First-principles data

Compound  System  Theory  Remark  Result
SiO$_2$ on biaxially strained Si$_{0.75}$Ge$_{0.25}$(001) (in-plane lattice constant of Si)  Si dangling bond (backed by two Si and one Ge, a centre of the Pb family) near the interface, 0.9 Å into the Si0.75Ge0.25 from interface 1, total charge 0, reaction: Si-H + H2S → Si-SH + H2  r2SCAN+rVV10  one path at one site in one model; the reactants have a lower arrangement; not checked against measurements  forward activation energy 1.15 eV
interfacial Si dangling bond (O₂Si back-bonds) at the Si(001)/SiO$_2$ interface, structural model 2  0.9 Å into the amorphous SiO2 from interface 1, total charge 0, reaction: Si-H + NH3 → Si-NH2 + H2  RPBE  one path at one site in one model; not checked against measurements  forward activation energy 1.29 eV; reverse reaction barrier 0.62 eV; E$_{FS}$ − E$_{IS}$ 0.67 eV